Computed values

Within r2SCAN + transition-state theory with a kT/h prefactor, a Si DB backed by three Si atoms near the Si(001)/SiO2 interface (0.7 Å into the Si from interface 2, total charge 0, reaction: Si-F + H2O → Si-OH + HF) (remark: one path at one site in one model; not checked against measurements) is found to have a log10 of the ZPE-corrected forward rate constant in s⁻¹ at 125 °C of -0.2, a log10 of the ZPE-corrected forward rate constant in s⁻¹ at 400 °C of 5.4, a log10 of the ZPE-corrected reverse rate constant in s⁻¹ at 125 °C of 2.6 and a log10 of the ZPE-corrected reverse rate constant in s⁻¹ at 400 °C of 7.1. Within HSE06 + transition-state theory with a kT/h prefactor, a regular O atom near the interface of SiO2 on Si0.75Ge0.25(001) strained to Si (0.2 Å into the Si0.75Ge0.25 from interface 2, total charge +1, reaction: H in a bond of the channel → H on the interface's O) (remark: one path at one site in one model; more than one step, with one saddle converged; not checked against measurements) is found to have a log10 of the ZPE-corrected forward rate constant in s⁻¹ at 125 °C of -5.8, a log10 of the ZPE-corrected forward rate constant in s⁻¹ at 400 °C of 2.1, a log10 of the ZPE-corrected reverse rate constant in s⁻¹ at 125 °C of -5.1 and a log10 of the ZPE-corrected reverse rate constant in s⁻¹ at 400 °C of 2.5.